DFT results

bare TiN(100) vs. a-Al2O3, σ(OH) = 7.2 nm⁻², initial uptake of bis(tert-butylimido)bis(dimethylamido)molybdenum after the inhibitor aniline (100 Pa; a layer with a one-molecule gap in each cell wherever it stays), precursor at 10 Pa / transition-state theory on rev-vdW-DF2//r²SCAN+rVV10 (no better than guessing on published processes) (remark: this method missed its lab check on sticking probabilities; first steps on ideal surfaces, not a film's selectivity; one patch of a glass that a learned potential made; the limits are for a further step that takes 1 s or no time; the slab has a lower form; this approach missed its lab check on selectivity; uptake on TiN(100) is rough) / lower end of the estimated range of log10 of the TiN(100) versus Al2O3 uptake-rate ratio at 250 °C: -23.6 / lower end of the estimated range of log10 of the TiN(100) versus Al2O3 uptake-rate ratio at 350 °C: -19.3 / upper end of the estimated range of log10 of the TiN(100)-to-Al2O3 uptake rate ratio at 250 °C: -22.3 / upper end of the estimated range of log10 of the TiN(100)-to-Al2O3 uptake rate ratio at 350 °C: -18.3